Calculated properties

ZB indium phosphide, (110) face, 16.9-Å-thick slab
functional: PET-MAD-S 1.6+D3(BJ) (machine-learned potential)
surface energy γ: 0.9 J m-2
experiment: surface energy 0.86 J/m² ((110) face, fracture surface energy)